Simulation summary

We ran r2SCAN on r2SCAN+rVV10 geometries on a Cl atom (bonded to Mo; Cl-Mo 2.56 Å) of intact adsorbed MoO2Cl2 on NH2/H-terminated GaN(10-10) (one NH2 on each top-layer Ga, one H on each top-layer N) (coverage 1.01 per nm²) and found that its atoms-in-molecules (AIM) charge on Cl in the ground state is -0.68 e, its q_Bader(Cl) with the core hole (hole charge included) is 0.03 e and its change in adsorbate Bader electron population from the ground state to the core-hole state (overestimates electron transfer) is 0.15.
When oxygen vacancy near the a-Y2O3/a-SiO2 interface (3.7 Å into the amorphous Y2O3 from interface 1, at a site bonded to 3 Y) is calculated with HISS (remark: one site in one model; the same calculation in HSE06 missed its lab check), the (+1/0) charge transition level above the VBM of amorphous Y2O3 is 4.53 eV.
When the Zn_Ti defect in rhombohedral barium titanium oxide is calculated with DD-RSH-CAM, the minimum Zn–O interatomic distance in charge state +2 is 1.89 Å, the zinc displacement from the lattice site in the +2 charge state is 0.35 Å, the minimum Zn–O interatomic distance in charge state +1 is 1.89 Å, the zinc displacement from the lattice site in the +1 charge state is 0.59 Å, the minimum Zn–O interatomic distance in charge state 0 is 1.99 Å and the zinc displacement from the lattice site in the 0 charge state is 0.32 Å.
We ran rev-vdW-DF2//r2SCAN+rVV10 on CF4 adsorbed on bare In0.5Ga0.5As(110) (coverage 0.69 per nm², intact) (remark: the same calculation in r2SCAN+rVV10 missed its lab check; the alloy is an ordered stand-in) and found that its adsorption energy (negative if bound) is -0.14 eV.
We ran r²SCAN on interstitial H near the interface of amorphous La2O3 on amorphous SiO2 (4.0 Å into the amorphous La2O3 from interface 1, bonded to 1 O at charge +2, bonded to 2 La at charge -1) (remark: one site in one model; its depth differs with its charge; the same calculation in HSE06 missed its lab check) and found that its (+1/-1) charge transition level above the VBM of amorphous La2O3 is 2.46 eV.
We ran HSE06 on Cu on Ge's site in rutile GeO2 (P42/mnm) (charge 0, spin 3/2, about Cs symmetry, nucleus: O with 3 Ge at 1.87 to 1.93 Å, 4.44 Å from the atom with the most spin, mean of 2 alike) and found that its principal component of A(¹⁷O) with the smallest absolute value is 0.72 MHz, its ¹⁷O A-tensor eigenvalue of intermediate magnitude is 0.83 MHz, its oxygen-17 hyperfine interaction tensor eigenvalue farthest from zero is -4.57 MHz and its A_iso^core(¹⁷O) is 1.30 MHz.
When single Zr atom on freestanding pristine monolayer PtS2 in the 1T phase is calculated with HSE06+rVV10 on r2SCAN+rVV10 geometries (remark: not checked against measurements; may not be converged; a trap on the path costs more to leave), the barrier to cross the sheet from its landing position is 0.50 eV.
When the etch step (*O)SiF3 + CF3(g) → *OCF3 + SiF3(g) (CF3• breaking the last Si-O back bond, from the O side; once the site has reacted with 1 HF) on amorphous SiO2 with 4.1 F per nm² (at a site where one Si atom starts bonded to F at 1.56, F at 1.56, F at 1.57, O at 1.60 Å, 1.45 nm² cell) is calculated with transition-state theory on rev-vdW-DF2//r2SCAN+rVV10 (remark: r2SCAN+rVV10 missed its lab check on barriers; one patch of a glass that a learned potential made; one site of one small amorphous model; semilocal DFT tends to lower or remove radicals' barriers; the surface is metastable, as it has a lower form), the log10 of the rate of passing over the activation barrier in s⁻¹ per available site, gas reactant at 1 Torr, 25 °C is -33.0, the log10 of the rate of passing over the activation barrier in s⁻¹ per available site, gas reactant at 1 Torr, 250 °C is -18.2 and the log10 of the rate of passing over the activation barrier in s⁻¹ per available site, gas reactant at 1 Torr, 600 °C is -10.1.
We ran r2SCAN+rVV10//rev-vdW-DF2 on H stripping from SiH3OC(CH3)(CHC(CH3)(O))* to SiH2OC(CH3)(CHC(CH3)(O))* + H* on NiSi(010) with Ni/Si termination (axes b < a < c) (remark: not checked against measurements; a lower, chelated state may have been missed) and found that its reaction energy relative to isolated adsorbed species, without coadsorbate interactions is -0.74 eV.
When isolated Ni adatom on an unsupported GaTe monolayer is calculated with rev-vdW-DF2 (remark: a further charge may be stable), the stable defect charge q (EF = midgap) is 0.00 e.
When the reaction MoH2(EtCp)* → MoH(EtCp)* + H* on Mo(110) is calculated with harmonic transition-state theory on RPBE//rev-vdW-DF2 (remark: an adsorbate's ring lies on the surface, and has nearly left its metal), the log10 of the reverse reaction rate per site in s⁻¹ at unit coverages and 300 °C is 13.1.
When the Re_Nb defect in hexagonal niobium diboride (NbB2) (P6/mmm) is calculated with r²SCAN, the net Bader charge of rhenium is 0.48 e, the μ(Re) is 0 Bohr magnetons, the V_rel is -0.8 Å³ and the shortest rhenium-boron distance is 2.26 Å.